{"formula": "hydroxylated (101) face of α-cristobalite SiO2 with 4.9 OH nm⁻² present as single silanols", "case": "band of the wag of CH2 bonded to two C (mixed with the twist of CH2 bonded to two C; 4 modes per cell) at the reacting site after the step O-H* + Ir(EtCp)(cod) → O-Ir(cod)* + EtCpH (cod = 1,5-cyclooctadiene), cell area 1.6 nm²", "xc": "r2SCAN+rVV10", "remark": "such values missed their lab check in r2SCAN+rVV10; the product may have lower forms", "lowest harmonic normal-mode frequency within the band [cm^-1]": 1316, "harmonic vibrational frequency of the band's highest mode [cm^-1]": 1349}